According to r²SCAN+rVV10, ordered Rb0.5K0.5InBr2 (P2/m) has a quadrupole coupling size (K) of 0.297 MHz and a highest NQR line (K) of 0.168 MHz.
At the r²SCAN level, AlGa2Pt2PdZr3 (Amm2) shows an elastic constant (C44) of 76.3 GPa, an elastic constant (C55) of 88.7 GPa and an elastic constant (C66) of 91.3 GPa.
At the r²SCAN+rVV10 level, In2LaCsBr6 (R3) shows an energy above hull of 86 meV/atom, a cohesive energy of 3.48 eV/atom and a density of 4.17 g/cm³.
At the r²SCAN+U+rVV10 level, KCu2CrCl8 (P-1) shows a nearest neighbours (Cu–Cl) of 2.29 Å, a nearest neighbours (Cr–Cl) of 2.34 Å and a nearest neighbours (K–Cl) of 3.22 Å.
According to r²SCAN + SOC, Rb2PdSe2 (Immm) has a valence spin splitting of 0.00 meV, a valence spin splitting coefficient α of 0.00 eV Å, a conduction spin splitting of 0.00 meV and a conduction spin splitting coefficient α of 0.00 eV Å.
According to r²SCAN+U, MgCr3(SO4)6 (P1) has a mean Bader charge (Mg) of 1.79 e, a mean Bader charge (Cr) of 2.07 e, a mean Bader charge (S) of 4.11 e and a mean Bader charge (O) of -1.36 e.
According to r²SCAN, LaSr2Ge6 (P6/mmm) has an interband ε2 (0.5 eV) of 43, an interband ε2 (0.75 eV) of 49, an interband ε2 (1 eV) of 46, an interband ε2 (1.25 eV) of 28, an interband ε2 (1.5 eV) of 18 and an interband ε2 (2 eV) of 21.
According to r²SCAN, Rh5TiY4 (P4/mmm) has a states at the Fermi level per eV per atom of its element (Y 4d) of 0.29, a states at the Fermi level per eV per atom of its element (Ti 3d) of 1.11 and a states at the Fermi level per eV per atom of its element (Rh 4d) of 0.41.
According to r²SCAN, Pd2Pt8Al (Immm) has a mean Bader charge (Pd) of 0.15 e, a mean Bader charge (Pt) of -0.32 e and a mean Bader charge (Al) of 2.27 e.
According to HSE06, BaFe3(PO4)3 (Imma) has a calculated least direct gap of 2.58 eV.
According to r²SCAN+rVV10, FrYbCl3 (Pm-3m) has an electron density of states mass of 0.34 m_e, an effective density of conduction states at 300 K of 5e+18 per cm³, a distance to the next conduction band of 0.38 eV, a hole mass of 26 m_e, a hole density of states mass of 34 m_e and an effective density of valence states at 300 K of 5e+21 per cm³.
According to HSE06, PN2H (P2/c) has a calculated least direct gap of 6.43 eV and a calculated band gap with spin-orbit coupling of 6.42 eV.